r2SCAN gives an O atom (neighbours In at 2.10 Å (which has 5 O), In at 2.20 Å (6 O), In at 2.24 Å (6 O), In at 2.25 Å (6 O); 2.66 Å from the defect) at interstitial H (charge -1; as H on metal; nearest metals Zn at 1.7 Å, In at 2.3 Å, In at 2.4 Å, In at 2.5 Å and In at 3.0 Å) in amorphous In-Ga-Zn oxide (In:Ga:Zn = 4:1:1) (remark: such values missed their lab check; a learned potential made the glass; usually not the lowest form at this charge; includes a lasting rearrangement of the glass) a C_Q (e²qQ/h) of ¹⁷O of -2.38 MHz and an electric field gradient asymmetry parameter of 0.31.
PBE0-D3(BJ) gives the gas-phase reaction GeMe3(NHMe) → GeHMe3 + HN=CH2 (remark: not checked against measurements) a Δ‡H at 298 K (one step) of 306.9 kJ mol⁻¹ and an entropy of activation at 298 K and 1 bar (one step) of -18 J/(mol K).
r2SCAN+rVV10//rev-vdW-DF2 gives CH3CH(CH3)NCCH3 on Al/Ni-terminated NiAl(110) (remark: the same calculation in rev-vdW-DF2 missed its lab check) a formation energy relative to CH4(g), NH3(g) and H2(g) of 4.12 eV.
r2SCAN-D4/SMD//B3LYP-D4 predicts that the splitting by F⁻, with water as the solvent, of the Ti–N bond in the TiF3-NH2 cluster used to model the oxidised surface of a nitride of titanium (3 added explicit waters, c(etchant) = 1 mol/L, via initial addition of the new group to the metal) (remark: this method missed its lab check; includes the metal's uptake of water; the metal may hold too few waters) has a Gibbs free energy of the reactant complex relative to the separated reactants at 25 °C of -90.6 kJ mol⁻¹, a ΔG of TS1 for Ti-F bond formation at 25 °C with respect to the separate reactants of -69.0 kJ mol⁻¹, a Gibbs free energy of the intermediate (bond intact, new non-water ligand on the metal) relative to the separated reactants at 25 °C of -133.1 kJ mol⁻¹, a Gibbs energy of the Ti–N cleavage transition state (TS2) at 25 °C measured from the reactants at infinite separation of -94.4 kJ mol⁻¹ and a relative free energy of the product complex (PC) at 25 °C, with the sum of the isolated reactants set to zero of -129.6 kJ mol⁻¹.
rev-vdW-DF2 gives 1,3-dimethylimidazol-2-ylidene adsorbed on Ru(0001), with a full layer of H in fcc hollows (coverage 0.99 per nm², intact) (remark: at best metastable, as a reacted form is lower in r2SCAN+rVV10) a shortest C(adsorbate)-Ru(surface) bond length of 2.08 Å.
optB88-vdW//rev-vdW-DF2 predicts that splitting of chemisorbed CH3C(CH3)NCHC into adsorbed CH3C(CH2)NCHC and a hydrogen adatom on Si-terminated CoSi2(111) (remark: the same calculation in rev-vdW-DF2 missed its lab check) has an activation energy from the adsorbed reactant of 0.85 eV.
LDA predicts that tetragonal (P42/nmc) HfO2:Al with Al at a cation-site fraction of 6.25% and compensating V_O at an O-site fraction of 1.56% (coherent with the (001) plane of the polar phase at 0% biaxial strain, in its own most stable orientation, one SQS supercell (Hf30Al2O63)) (remark: not checked against measurements; the tetragonal cell is distorted, and is tetragonal only on average) has a pseudocubic lattice parameter, shortest axis of 4.959 Å, an intermediate pseudocubic lattice parameter of 5.008 Å and a longest pseudocubic lattice parameter of 5.167 Å.
r2SCAN predicts that an In atom (bonded to 5 O; to 6 O without the defect; 2.28 Å from the defect) at an O vacancy (charge 0; the missing O was bonded to 4 In; nearest metals In at 1.9 Å, In at 2.1 Å, In at 2.3 Å, In at 3.0 Å and Ga at 3.2 Å) in amorphous In-Ga oxide (In:Ga = 3:1) (remark: not checked against measurements; a learned potential made the glass; it may ionize in a larger cell; with the core hole its sign may differ) has an initial-state contribution to the In 1s binding energy shift from the average over In atoms in the defect-free film of -0.51 eV and an initial-state chemical shift of the In 1s XPS binding energy from the same atom's defect-free value of 0.28 eV.
B2GP-PLYP-D3(BJ)//ωB97X-D3(BJ) gives the gas-phase dissociative ionization e⁻ + BH2(OEt) → BH(OEt) + H⁺ + 2 e⁻ (remark: not checked against measurements) a thermochemical reaction threshold ΔE(0 K) of 17.93 eV.
PBE0-D3(BJ)//ωB97X-D3(BJ) gives the gas-phase dissociative electron attachment e⁻ + AlCl(OSiMe3) → Al(OSiMe3) + Cl⁻ (remark: not checked against measurements) a thermochemical reaction threshold ΔE(0 K) of -0.43 eV.
transition-state theory on r2SCAN-D4//PBE0-D3(BJ) gives the gas-phase reaction SiF3(OiPr) → SiHF3 + Me2CO (remark: not checked against measurements) a log10 of the first-order rate coefficient at the high-pressure limit, in s⁻¹, at 200 °C of -17.1, a log10 of the first-order rate coefficient at the high-pressure limit, in s⁻¹, at 300 °C of -11.8 and a log10 of the first-order rate coefficient at the high-pressure limit, in s⁻¹, at 400 °C of -8.1.
r2SCAN-D4/SMD//B3LYP-D4 with 12 explicit outer waters gives the reaction [Ru(C2H4NO2)(H2O)4]²⁺ + C2H4NO2⁻ ⇌ [Ru(C2H4NO2)2(H2O)2]⁺ + 2 H2O in aqueous solution (ligand, in any protonation state: glycinate) (remark: the same calculation in ωB97M-V/SMD missed its lab check; the method's mean absolute error on like measurements is 1.9 log units) a log₁₀ K_bind (25 °C) of 14.4.
HISS predicts that interstitial Cd (Cd_i) in diamond cubic Si (Fd-3m, No. 227) (overall spin moment 0 μB when the defect charge is +2, 1 μB when it is +1) (remark: one charge is never the lowest (negative U); such values missed their lab check) has a vertical emission energy for radiative electron capture at charge state +2 of 0.57 eV, an E_opt (vertical), electron photoionization to the conduction band from charge +1 of 0.60 eV, a vertical emission energy for radiative hole capture at charge state +1 of 0.82 eV and a vertical photoionization energy for hole emission from charge state +2 of 0.84 eV.
r2SCAN+rVV10 predicts that yttrium and tantalum co-doped o-Hf0.5Zr0.5O2 (Pbcn), dopant contents 3.12% Y and 3.12% Ta of cation sites (σ = 0, single SQS configuration, Hf15Zr15YTaO64) has an effective coordination of Y atoms of 5.9, a mean bond length of yttrium atoms of 2.230 Å, an effective coordination of Hf atoms of 5.8, a mean bond length of hafnium atoms of 2.080 Å, an effective coordination of Zr atoms of 5.8 and a mean bond length of zirconium atoms of 2.095 Å.
ωB97X-D3(BJ) gives the transition state of the gas-phase reaction MoCl5 + SiH(OSiH3)3 → MoHCl4 + SiCl(OSiH3)3 (doublet path; second reactant: a molecular model of a hydride; surface modeled: silica) a Mo···Cl separation in the bond undergoing cleavage of 2.50 Å, a Mayer bond order for the Mo-Cl bond being cleaved of 0.63, a Si···H separation in the bond undergoing cleavage of 1.66 Å, a Mayer bond order for the Si-H bond being cleaved of 0.32, a Mo···H separation in the nascent bond of 1.72 Å and a Mayer bond order of the incipient Mo···H bond of 0.55.
HSE06 + Boltzmann transport with a constant relaxation time predicts that cubic LaPt4In (F-43m, No. 216) (after r2SCAN structural relaxation) (remark: the same calculation in r2SCAN missed its lab check on Hall coefficients for a constant mean free path; the mean Hall coefficient's sign depends on the scattering that is assumed) has a low-field Hall coefficient R0 at T = 295 K of 2.08 ×10⁻¹⁰ m³/C.